Calculations on Cu3Ga3Te4Se2 (C2) with r²SCAN+rVV10 yield a lattice thermal conductivity along a at 300 K by the Boltzmann equation in r2SCAN of 7.34 W/(m K), a lattice thermal conductivity along b at 300 K by the Boltzmann equation in r2SCAN of 7.58 W/(m K), a lattice thermal conductivity along c at 300 K by the Boltzmann equation in r2SCAN of 7.54 W/(m K), a free path beyond which half of the heat is carried at 300 K by the Boltzmann equation in r2SCAN of 150.0 nm, a mean lattice thermal conductivity with one isotope of each element at 300 K by the Boltzmann equation in r2SCAN of 7.58 W/(m K) and a share of the heat-carrying phonons' scattering that is by four-phonon collisions at 300 K by the Boltzmann equation in r2SCAN of 13.9 %.